Formula  Symmetry  System  Method  Remark  Substitutional energy [eV]
Al$_{3}$Ru$_{2}$  I4/mmm  Ge substitutional on Ru, 1 of 10 replaced  r²SCAN  -  2.83
RuO$_{3}$  P6$_{3}$22  P substitutional on O, 1 of 18 replaced  OFR2  doubtful: it includes the strain energy of another functional's geometry  -1.80
Hf$_{4}$C$_{2}$SbTe  P-6m2  Mo substitutional on Sb, 1 of 4 replaced  r2SCAN+SOC  doubtful: it includes the strain energy of another functional's geometry  2.69
monoclinic In$_{2}$Ge$_{2}$O$_{7}$  -  Pd substitutional on Ge, 1 of 6 replaced  r²SCAN  -  6.47
Mo$_{3}$Ta  P4/mmm  vanadium substitutional on Mo (site 1 of 4), 1 of 24 replaced  r2SCAN+SOC  doubtful: it includes the strain energy of another functional's geometry  0.32
Nb$_{3}$ZrC$_{2}$N$_{2}$  P4/mmm  Hf substitutional on Zr, 1 of 4 replaced  r²SCAN  -  -0.20
V5S8  C2/m  Ag substituting for V (site 3 of 3), 1 in 10  MACE-MPA-0 (machine-learned potential)  -  3.40
PdPt$_{6}$La$_{2}$B  R-3m  Y substitutional on La, 1 of 8 replaced  r2SCAN+SOC  doubtful: it includes the strain energy of another functional's geometry  0.18
Zn$_{5}$NiPd  P4/mmm  Pt substitutional on Ni, 1 of 4 replaced  r²SCAN  doubtful  -0.95
wurtzite-stannite MnCu$_{2}$SiSe$_{4}$  -  Bi substitutional on Si, 1 of 4 replaced  r2SCAN+rVV10  -  1.47
Co$_{6}$TiP$_{4}$  P-6m2  Cl substitutional on P (6-fold site), 1 of 12 replaced  GGA-PBEsol  -  2.91
Zr2TiGa2  C2/m  Mo substituting for Ti, 1 in 7  N12  doubtful: it includes the strain energy of another functional's geometry  0.34
ordered Ga$_{0.5}$Al$_{0.5}$N  R3m  O substitutional on N (next to 1 Al and 3 Ga), 1 of 16 replaced  DFT-LDA  -  -0.57
ordered AlAs$_{0.875}$Sb$_{0.125}$  Pmm2  Hg substitutional on Al (site 6 of 6), 1 of 16 replaced  PET-OMat-S (machine-learned potential)  -  1.50
NbMo$_{2}$VSe$_{8}$  P-6m2  As substitutional on Se (site 4 of 4), 1 of 24 replaced  r²SCAN  doubtful: it includes the strain energy of another functional's geometry  1.65
Hf3Rh2In3  P-62m  Pt substituting for Rh, 1 in 6  GAM  -  -0.04
SrCaGe  P31m  Ba substituting for Sr, 1 in 9  optPBE-vdW  doubtful: it includes the strain energy of another functional's geometry  0.11
KBr3  R-3m  Cl substituting for Br (2-fold site), 1 in 24  MACE-MPA-0 (machine-learned potential)  -  0.18
Pd$_{3}$Ti$_{2}$  C2/m  In substitutional on Ti, 1 of 12 replaced  mBEEF  doubtful: it includes the strain energy of another functional's geometry  0.19
Sn$_{3}$Pb$_{3}$SSe$_{5}$  P3m1  Bi substitutional on Sn (site 2 of 3), 1 of 12 replaced  r²SCAN  doubtful  0.51
Ti6Rh7Al16  Fm-3m  Ge substituting for Al (9-fold site), 1 in 16  MS1  doubtful: it includes the strain energy of another functional's geometry  -0.15
Zr$_{3}$O  R-3c  Nb substitutional on Zr, 1 of 24 replaced  PET-OMAD-S (machine-learned potential)  -  0.80
InPd$_{2}$La$_{2}$  P4/mbm  Pt substitutional on Pd, 1 of 12 replaced  r2SCAN+SOC  -  -0.63
NiRh$_{2}$Ti  P4/mmm  Pd substitutional on Ni, 1 of 8 replaced  SevenNet-0 (machine-learned potential)  -  -0.24